Computed values

Calculations on the tetragonal Th3As4 (1 1 2) surface (space group P4/nmm, No. 129) with DFT (r2SCAN) yield a surface formation energy of 1.0 J/m^2.
With DFT (r2SCAN), we obtain for the tetragonal HgAl2SnAs4 (1 0 3) surface (space group I-42m, No. 121) a surface formation energy of 0.7 J/m^2.
Calculations on the trigonal TiFe3Si2 (0001) surface (space group P-3m1, No. 164) (non-spin-polarized) with DFT (r2SCAN) yield a surface formation energy of 2.9 J/m^2.
Calculations on the cubic Th3P4-type titanium(IV) nitride (1 0 0) surface with DFT (r2SCAN) yield a surface formation energy of 1.6 J/m^2.
Calculations on the (102) surface of Ru2Be3Ge (space group P4/mmm) with DFT (PBEsol) yield a surface formation energy of 1.9 J/m^2.
Calculations on the rhombohedral BiAsTe2S (11-20) surface (space group R3m, No. 160) with r2SCAN+rVV10 yield a surface formation energy of 0.4 J/m^2.
With DFT (r2SCAN), we obtain for the tetragonal SmNiBN (1 1 1) surface (space group P4/nmm, No. 129) (non-spin-polarized) a surface formation energy of 1.4 J/m^2.
With DFT (r2SCAN), we obtain for the (001) surface of Os4AlSi3 (space group P4/mmm) a surface formation energy of 2.2 J/m^2.
Calculations on the (11-20) surface of Ga3GeAs3 (space group R3) with DFT (r2SCAN) yield a surface formation energy of 0.8 J/m^2.
Calculations on the tetragonal Be2PoSe (1 0 3) surface (space group I-42d, No. 122) with DFT (r2SCAN) yield a surface formation energy of 0.5 J/m^2.
Calculations on the (103) surface of RuIr2ZnGa2Ge2 (space group Pnn2) with DFT (r2SCAN) (remark: may be polar) yield a surface formation energy of 1.5 J/m^2.
Calculations on the (311) surface of NaAu (space group Fm-3m) with DFT (r2SCAN) (remark: perhaps lowered by a distortion) yield a surface formation energy of 0.1 J/m^2.
Calculations on a (01-12) slab of trigonal magnesium antimonide (Mg3Sb2) (space group P-3m1, No. 164) with DFT (r2SCAN) yield a surface formation energy of 0.4 J/m^2.
With DFT (PBEsol), we obtain for the (310) surface of Sr2C3 (space group I-43d) a surface formation energy of 0.7 J/m^2.
Calculations on the (10-11) surface of BaHg5 (space group P6/mmm) with DFT (r2SCAN) (remark: perhaps lowered by a distortion) yield a surface formation energy of 0.3 J/m^2.
With r2SCAN+rVV10, we obtain for the cubic LiBeSb (1 1 1) surface (space group F-43m, No. 216) a surface formation energy of 0.8 J/m^2.